formula	symmetry	case	method	remark	result
Cu3ZnS8	R-3	-	DFT (r2SCAN)	-	crystallographic density D_x 4.30 g/cm3; energy above the lowest-energy combination of other phases 57 meV atom⁻¹; E_coh per atom 3.30 eV per atom; DOS at the Fermi level 0.46 per eV per atom
Be2Ge5N8	C2/m, monoclinic	-	DFT (r2SCAN)	-	net magnetic moment μ 0.00 μB/atom
barium palladium phosphide (Ba4PdP2)	I-42d, tetragonal	temperature: 300	derived from AMSET without the carriers' screening of phonons (r²SCAN's bands fitted to HSE06's, with spin-orbit coupling), and from the phonons' Boltzmann equation (r²SCAN+rVV10)	-	n-type zT_max at 600 K with κ_lat extrapolated from 300 K 0.67
Mg2RhSb	Fm-3m	-	DFT (r2SCAN)	-	volume 18.3 Å³/atom
ordered Hg0.25Zn0.75O	Pmn21, orthorhombic	-	DFT (r2SCAN)	-	formation energy from the elements -1.27 eV per atom
copper manganese tin oxide (Cu2MnSnO4)	P2/m, monoclinic	(31-1) facet	DFT (r2SCAN)	-	surface energy per unit area 0.63 J/m2
vanadium tungsten oxide (V4WO9)	P-1, triclinic	-	r²SCAN+U	-	crystallographic density D_x 5.03 g/cm3; energy above the lowest-energy combination of other phases 91 meV atom⁻¹
strontium antimonide (SrSb2)	P21/m, monoclinic	-	vdW-DF-cx	-	formation energy from the elements -0.73 eV per atom
copper indium hafnium selenide (CuInHfSe3)	Cmcm, orthorhombic	-	hybrid DFT (HSE06)	-	calculated bandgap 0.94 eV
palladium aluminum oxide (PdAlO2)	R-3m, rhombohedral	-	DFT (r2SCAN)	-	volume 10.4 Å³/atom
lead bismuth oxide (PbBi2O4)	R-3m, rhombohedral	-	HSE06+D3	-	calculated bandgap 2.80 eV
3C-SiC	F-43m, cubic	gap: HSE06, wavelength: 589, thickness: 500	r²SCAN with independent particles and HSE06's gap, where absorption reaches 1 per μm	by direct transitions alone, 3.50 eV above the indirect gap	E(α = 1 μm⁻¹) 5.73 eV
cubic Zr2C	Fd-3m	-	DFT (r2SCAN)	-	formation energy from the elements -0.74 eV per atom
Zr2S3	R-3m	-	r²SCAN+rVV10	-	volume 20.7 Å³/atom
LiMgBeBC2	Pmma, orthorhombic	-	DFT (r2SCAN)	-	K_0 145 GPa
titanium vanadium oxide (TiVO3)	R-3, rhombohedral	-	r²SCAN+U	-	maximum local magnetic moment 2.06 μB; magnetic polarization J 0.00 T; energy change from FM to the most stable non-FM ordering -211 meV per magnetic atom
ordered Ba0.5Ca0.5CdSnP2	R3m, rhombohedral	-	r²SCANh	-	calculated E_g (direct) 0.59 eV; crystallographic density D_x 5.05 g/cm3; energy above the lowest-energy combination of other phases 34 meV atom⁻¹
ordered Sn0.5Ge0.5Te0.5Se0.5	Pmn21, orthorhombic	temperature: 900, bands: hse06, carriers: holes, doping: 19	r²SCAN's bands fitted to HSE06's (with spin-orbit coupling)	-	E_g of the adopted band structure in HSE06 with spin-orbit interaction 0.79 eV
Sc7As5Te2 (0001) surface	R-3m, rhombohedral	-	DFT (PBEsol)	-	surface energy per unit area 1.11 J/m2
ordered Ge0.5Si0.5C	P-4m2, tetragonal	-	r²SCAN+rVV10	-	crystallographic density D_x 4.69 g/cm3; energy above the lowest-energy combination of other phases 175 meV atom⁻¹; E_coh per atom 6.06 eV per atom
Tl2TiSi3O9	P63/m, hexagonal	temperature: 300	Boltzmann equation in PET-MAD, on a structure that the potential relaxed and DFT didn't	-	off-diagonal share of the lattice thermal conductivity at 300 K in an MLIP-based BTE calculation 40.59 %; relative contribution of four-phonon processes to the scattering of heat-carrying modes at 300 K, from the Boltzmann transport equation with a machine-learned potential 15.8 %; thermal-conductivity-weighted median phonon mean free path at 300 K from the BTE with a machine-learning interatomic potential 1.5 nm; aa component of the lattice thermal conductivity tensor at 300 K (phonon Boltzmann equation, ML interatomic potential) 1.13 W m⁻¹ K⁻¹; lattice thermal conductivity κ_b at 300 K from BTE calculations with an ML potential 1.13 W m⁻¹ K⁻¹; lattice thermal conductivity κ_L in the c direction at 300 K from the phonon BTE with a machine learning interatomic potential 1.69 W m⁻¹ K⁻¹
rubidium copper selenide (RbCuSe4)	P212121, orthorhombic	-	r²SCAN+rVV10	-	crystallographic density D_x 4.85 g/cm3; energy above the lowest-energy combination of other phases -5 meV atom⁻¹; E_coh per atom 3.12 eV per atom
3C-GeC	-	carriers: both	PBEsol, with HSE06's band energies	-	μ_h (best axis, full matrix elements) 370 cm²/Vs; μ(m*_DOS/m_0)^(3/2) for holes 540 cm²/Vs; momentum scattering time of holes 130 fs; p-type Seebeck coefficient magnitude predicted by that model for 10¹⁸ carriers/cm³ 500 uV/K; percentage of hole resistivity due to acoustic phonon scattering (rounded to the nearest 5%) 45 %; density of states effective mass m*_d of holes from HSE06 bands 1.28 m_e
PaAuSn	P63/mmc	-	DFT (PBEsol)	the magnetic order is undecided	net magnetic moment μ 0.00 μB/atom